DFT results

r2SCAN run on Au (gold) (space group Fm3̄m), freestanding 0.71 nm thick membrane with (111) surface orientation, made, thickness: 3 atomic layers, adsorbate: H (ordered, top side only), coverage: 6.8 atoms/nm² (remark: the adsorbed layer is unstable against desorbing as molecules) finished: relaxed interlayer spacing (layers 1 and 2 from the top) = 2.478 Å, relaxed interlayer spacing (layers 2 and 3 from the top) = 2.413 Å